With PET-OMAD-S (machine-learned potential), we obtain for a molybdenum substitutional on titanium in tetragonal Hf₂TiInN (space group P4/mmm, No. 123) (1 of 6 replaced) a substitutional energy of 1.00 eV.
With DFT (LDA), we obtain for a hydrogen substitutional on oxygen in gahnite (zinc aluminate) (1 of 16 replaced) (remark: doubtful: it includes the strain energy of another functional's geometry) a substitutional energy of 7.46 eV.
Calculations on a thallium substitutional on tin in monoclinic Cs₂SrSn₂S₄ (space group C2/m, No. 12) (1 of 6 replaced) with r²SCAN+SOC (remark: doubtful: it includes the strain energy of another functional's geometry) yield a substitutional energy of 0.44 eV.
With DFT-PBEsol, we obtain for a molybdenum substitutional on tantalum (site 2 of 2) in triclinic Ta₃Ti₂VC₆ (space group P1̄, No. 2) (1 of 6 replaced) a substitutional energy of 1.32 eV.
Calculations on La substituting for Y in YAl6 (space group P4/nbm) (1 in 4) with r²SCAN+D3(BJ) (remark: doubtful: it includes the strain energy of another functional's geometry) yield a substitutional energy of -0.07 eV.
With r²SCAN+rVV10, we obtain for Mo substituting for Sb in tetradymite-type Sb2SeTe2 (space group R-3m) (1 in 14) a substitutional energy of 0.15 eV.
With SevenNet-0 (machine-learned potential), we obtain for Cr substituting for Mn in V3MnGa2C2 (space group P3m1) (1 in 4) a substitutional energy of -0.64 eV.
Calculations on a molybdenum substitutional on niobium in trigonal Ta₄NbCN₄ (space group P3m1, No. 156) (1 of 4 replaced) with DFT (LDA) (remark: doubtful: it includes the strain energy of another functional's geometry) yield a substitutional energy of 0.23 eV.
Calculations on Ge substituting for Sb in AgSbTe2 (space group I41/amd) (1 in 8) with GAM yield a substitutional energy of 0.22 eV.
Calculations on a tellurium substitutional on phosphorus (site 4 of 6) in monoclinic Ga₇P₆As (space group Cm, No. 8) (1 of 12 replaced) with DFT-HSE06 (remark: doubtful: it includes the strain energy of another functional's geometry) yield a substitutional energy of 1.68 eV.
With DFT-HSE06, we obtain for a lead substitutional on gallium (next to 8 Ga and 4 Mn) in tetragonal Mn₂Ga₃ (space group P4/m, No. 83) (1 of 18 replaced) (remark: doubtful: it includes the strain energy of another functional's geometry) a substitutional energy of 0.61 eV.
Calculations on a silver substitutional on gold in hexagonal SrAu₂Ga (space group P6₃/mmc, No. 194) (1 of 16 replaced) with MACE-MPA-0 (machine-learned potential) yield a substitutional energy of 0.53 eV.
With optB88-vdW, we obtain for a substitutional zirconium atom (12-fold site) in cubic elemental chromium (Cr) (space group Pm3̄n, No. 223) (1 of 32 replaced) (remark: doubtful: it includes the strain energy of another functional's geometry) a substitutional energy of 2.15 eV.
With MACE-MPA-0+D3(BJ) (machine-learned potential), we obtain for a phosphorus substitutional on nitrogen (next to 6 Sc) in rhombohedral Sc₆AlN₇ (space group R3̄, No. 148) (1 of 14 replaced) a substitutional energy of 3.33 eV.
Calculations on an arsenic substitutional on germanium (site 1 of 5) in triclinic Sn₄Si₄C₃Ge₅ (space group P1, No. 1) (1 of 10 replaced) with DFT-r2SCAN (remark: doubtful: it includes the strain energy of another functional's geometry) yield a substitutional energy of -0.09 eV.
With PET-OMat-S (machine-learned potential), we obtain for a zinc substitutional on copper in orthorhombic Pd₅Cu₂Sb (space group Fmmm, No. 69) (1 of 8 replaced) a substitutional energy of -1.03 eV.
With MACE-MPA-0 (machine-learned potential), we obtain for a tantalum substitutional on titanium in tetragonal TiMoCu (space group P4/nmm, No. 129) (1 of 8 replaced) a substitutional energy of 0.44 eV.
With DFT (LDA), we obtain for a gallium substitutional on tin in triclinic SnTiO₃ (space group P1̄, No. 2) (1 of 6 replaced) (remark: doubtful: it includes the strain energy of another functional's geometry) a substitutional energy of 0.66 eV.
With r²SCAN+D3(BJ)-ATM+SOC, we obtain for a chlorine substitutional on selenium (next to 2 Ga and 2 In) in rhombohedral In₃Ga₃Se₈ (space group R3̄m, No. 166) (1 of 16 replaced) (remark: doubtful: it includes the strain energy of another functional's geometry) a substitutional energy of -0.14 eV.
Calculations on a silicon substitutional on aluminum (site 3 of 3) in monoclinic Sc₆InAl₅ (space group C2/m, No. 12) (1 of 10 replaced) with DFT (LDA) (remark: doubtful: it includes the strain energy of another functional's geometry) yield a substitutional energy of -0.17 eV.
With MACE-MPA-0 (machine-learned potential), we obtain for a manganese substitutional on titanium (site 1 of 4) in orthorhombic Ti₅Mo₃ (space group Pmm2, No. 25) (1 of 20 replaced) a substitutional energy of -0.01 eV.
Calculations on Br substituting for F (site 6 of 6) in ZnAs2F12 (space group P-1) (1 in 36) with r²SCAN+D3(BJ) (remark: doubtful: it includes the strain energy of another functional's geometry) yield a substitutional energy of 2.74 eV.
Calculations on a zinc substitutional on aluminum (13-fold site) in monoclinic Ru₅Al₆ (space group C2/m, No. 12) (1 of 18 replaced) with DFT-HSE06 yield a substitutional energy of 1.83 eV.
With DFT-HSE06, we obtain for Sb substituting for Pb in PbSn2S3 (space group P-3m1) (1 in 4) (remark: doubtful: it includes the strain energy of another functional's geometry) a substitutional energy of 1.22 eV.